Computed values

LiRh2Si2 [No. 127] was studied in GGA-PBE, where its B0 equals 166 GPa.
Within MACE-MPA-0 (machine-learned potential), Hf5ZrN6 [P-6m2] is found to have a B0 of 263 GPa.